Calculated properties

| Formula | Symmetry | Case | Theory | Strain normal to the (0001) plane [%] |
|---|---|---|---|---|
| MgZnO2 | P3m1 | +3% biaxial strain in the (0001) plane | PBEsol | -4.421 |
| 2H delafossite silver indium oxide | - | -3% biaxial strain in the (0001) plane | PBE | 1.610 |
| Ga3InN3Sb | P3m1 | -0.8% biaxial strain in the (0001) plane | rVV10 | 0.180 |
| ordered Sc0.5In0.5N | R-3m | -0.75% biaxial strain in the (0001) plane | PBEsol | 0.427 |